Crystal & Case & Method & Remark & Result \\
\hline
a-SiOCN (11 at.% H, Si40O40N18C10H14 supercell) & reaction Si-N + HBr → Si-Br + H-N of one molecule with one Si-N bond, at one 1.69 Å bond picked for a low transition state, with the attacked Si bonded to 2 O and 2 N, and the leaving N to 1 H and 2 Si at angles of 117° and 135° to the bond, with the molecule beside it, before it reacts & r2SCAN+rVV10 & the glass is a bond-switching model & Bader charge of the attacked Si 3.18 e; Bader charge of the leaving N -1.98 e; Bader charge of the molecule's Br -0.18 e; Bader charge of the transferred H 0.19 e \\
silicon-rich hydrogenated amorphous silicon nitride (SiN:H) with 13% H (modelled as Si52N56H16) & reaction Si-N + HBr → Si-Br + H-N of one molecule with one Si-N bond, at one 1.75 Å bond picked as typical, with the attacked Si bonded to 1 H and 3 N, and the leaving N to 3 Si at angles of 108° and 133° to the bond, with the molecule beside it, before it reacts & r2SCAN+rVV10 & the glass is a bond-switching model & Bader charge of the attacked Si 3.00 e; Bader charge of the leaving N -2.30 e; Bader charge of the molecule's Br -0.10 e; Bader charge of the transferred H 0.10 e \\
non-crystalline silicon oxycarbide containing 9 atom % C but no H (simulation cell Si42C10O64) & reaction Si-C + H2S → Si-SH + H-C of one molecule with one Si-C bond, at one 1.88 Å bond picked as typical, with the attacked Si bonded to 2 O and 2 C, and the leaving C to 4 Si at angles of 87°, 109° and 139° to the bond, at the transition state & r2SCAN+rVV10 & the glass is a bond-switching model & Bader charge of the attacked Si 2.90 e; Bader charge of the leaving C -2.47 e; Bader charge of the molecule's S -0.43 e; Bader charge of the transferred H 0.22 e \\
amorphous hydrogenated silicon carbide (a-SiC:H) containing 42 at.% hydrogen (Si40C44H60 model) & reaction Si-C + CH3OH → Si-OCH3 + H-C of one molecule with one Si-C bond, at one 1.91 Å bond picked for a low transition state, with the attacked Si bonded to 1 H and 3 C, and the leaving C to 1 H and 3 Si at angles of 101°, 103° and 131° to the bond, before the molecule comes & r2SCAN+rVV10 & the glass is a bond-switching model & Bader charge of the attacked Si 2.72 e; Bader charge of the leaving C -2.05 e \\
densified form of amorphous SiO2 & reaction Si-O + HCl → Si-Cl + H-O of one molecule with one Si-O bond, one 1.62 Å bond taken as typical, in a 137° Si–O–Si linkage with 4 O on the attacked Si and 2 Si on the leaving-group O, once the product has formed & r2SCAN+rVV10 & the glass is a bond-switching model & Bader charge of the attacked Si 3.20 e; Bader charge of the leaving O -1.46 e; Bader charge of the molecule's Cl -0.74 e; Bader charge of the transferred H 0.65 e \\
amorphous SiO2 with one OH group to six Si (modelled as Si36O75H6) & reaction Si-O + HBr → Si-Br + H-O of one molecule with one Si-O bond, at one 1.61 Å bond picked for a low product, with the attacked Si bonded to 4 O, and the leaving O to 2 Si at an angle of 141° to the bond, with the molecule beside it, before it reacts & r2SCAN+rVV10 & the glass is a bond-switching model & Bader charge of the attacked Si 3.27 e; Bader charge of the leaving O -1.64 e; Bader charge of the molecule's Br -0.10 e; Bader charge of the transferred H 0.13 e \\
Hf2Si2O5N2 glass & reaction Si-N + HBr → Si-Br + H-N of one molecule with one Si-N bond, at one 1.72 Å bond picked as typical, with the attacked Si bonded to 2 O and 2 N, and the leaving N to 3 Si at angles of 109° and 128° to the bond, before the molecule comes & r2SCAN+rVV10 & a learned potential made the glass & Bader charge of the attacked Si 3.15 e; Bader charge of the leaving N -2.31 e \\
organosilicate glass (SiCOH) with 25% of its bridges as Si-CH2-Si (Si32C16O48H32 model) & reaction Si-C + HBr → Si-Br + H-C of one molecule with one Si-C bond, one representative 1.85 Å Si–C bond, first shell of attacked Si: 2 O + 2 C, of leaving C: 2 H + 2 Si at 109°, 109° and 110° from the bond, values at the reaction saddle point & r2SCAN+rVV10 & the glass is a bond-switching model & Bader charge of the attacked Si 2.95 e; Bader charge of the leaving C -1.13 e; Bader charge of the molecule's Br -0.64 e; Bader charge of the transferred H 0.08 e \\